First-principles data

Within DFT (r2SCAN), Cu₂LaB₂C (space group I4/mmm, no. 139) is found to have a mean atomic volume of 13 Å³/atom. TaLaCaSrO₆ (space group Cm, no. 8) was studied in SevenNet-0 (machine-learned potential), where its mean atomic volume equals 15 Å³/atom.